1. non-crystalline InGaZnO4, Zn atom (neighbours O at 1.87, 1.99, 2.06, 2.08 and 2.26 Å; nearest metal Ga at 2.90 Å), quenched structure 5, no defects: r²SCAN ΔSCF (remark: not checked against measurements; a learned potential made the glass) Zn 2p binding energy relative to the average for zinc in the defect-free film -0.34 eV